We ran r²SCAN on CoIr [P4/mmm] (remark: doubtful: it includes the strain energy of another functional's geometry) and found that its enthalpy of mixing ΔH_mix with respect to pure Fm3̄m iridium and Fm3̄m cobalt is 109.9 meV atom⁻¹.